Calculations on a •C≡Si_3 centre near the polar-face 4H-SiC/SiO2 interface (0.8 Å into the 4H-SiC from interface 2, the C face, (000-1), of 4H-SiC against SiO2, total charge 0, reaction: C• + HF → C-F + H) with HISS + transition-state theory with a kT/h prefactor (remark: one path at one site in one model; not checked against measurements) yield a decadic logarithm of the forward rate constant in 1/s, corrected for zero-point energy, at 125 °C of -20.8, a decadic logarithm of the forward rate constant in 1/s, corrected for zero-point energy, at 400 °C of -6.8, a log10 k_−1 (k_−1 in s⁻¹, reverse step, ZPE-corrected) at 125 °C of -3.5 and a log10 k_−1 (k_−1 in s⁻¹, reverse step, ZPE-corrected) at 400 °C of 3.5.

With HSE06 + transition-state theory with a kT/h prefactor, we obtain for an O-vacancy defect near the SiO2/Si(001) interface, structure 2 (0.3 Å into the amorphous SiO2 from interface 1, total charge 0, reaction: Si-Si + H2O → Si-OH + H-Si) (remark: one path at one site in one model; the bonds that change differ from those named; not checked against measurements) a decadic logarithm of the forward rate constant in 1/s, corrected for zero-point energy, at 125 °C of 10.4, a decadic logarithm of the forward rate constant in 1/s, corrected for zero-point energy, at 400 °C of 11.7, a log10 k_−1 (k_−1 in s⁻¹, reverse step, ZPE-corrected) at 125 °C of -12.0 and a log10 k_−1 (k_−1 in s⁻¹, reverse step, ZPE-corrected) at 400 °C of -1.6.